Computed values

According to HSE06 on r²SCAN geometries, an O atom (bonded to 1 In, 1 Ga and 1 Zn; 3.82 Å from the defect) at interstitial H (charge -1; as H on metal; nearest metals Ga at 1.6 Å, Ga at 2.1 Å, Zn at 3.3 Å, In at 3.3 Å and Ga at 3.3 Å) in InGaZnO₄ in the amorphous phase (remark: such values missed their lab check; a learned potential made the glass; usually not the lowest form at this charge) has an oxygen-17 quadrupolar coupling C_Q of 3.71 MHz.